Simulation summary

formula, symmetry, experiment, functional, remark, result
Cu4LiRh, F-43m, -, PET-MAD-S 1.6 (machine-learned potential), without LO-TO splitting, highest Γ-point phonon frequency 384 cm-1
Rh2O3(II)-type Ga2O3, -, "Ga2O3 (C2/m): refractive index = 1.92 (at 589 nm); Ga2O3 (β, C2/m): electronic permittivity = 3.6", r²SCAN, -, lowest zone-centre optic mode frequency (negative when imaginary) 139.1 cm-1; average electronic part of the relative permittivity 4.207; direction-averaged n(0) 2.051